First-principles data

lone copper adatom on a pseudomorphic Nb monolayer film on W(110) by r2SCAN+rVV10 (remark: the added element's arrangement is assumed) => distance to the closest Nb atom at the energetically most favorable site 2.57 Å, perpendicular height over the clean surface's highest atom, in the most favorable site 2.00 Å, Bader charge at the most stable site -0.45 e, adatom local spin magnetic moment, magnitude, by Hirshfeld analysis at the energetically most favorable site 0.00 μ_B
adsorbed Nb monomer on two Nb monolayers grown pseudomorphically on Ta(110) by r2SCAN+rVV10 (remark: functionals disagree on its spin; the added element's arrangement is assumed) => distance to the closest Nb atom at the energetically most favorable site 2.53 Å, perpendicular height over the clean surface's highest atom, in the most favorable site 1.80 Å, Bader charge at the most stable site -0.10 e, adatom local spin magnetic moment, magnitude, by Hirshfeld analysis at the energetically most favorable site 1.13 μ_B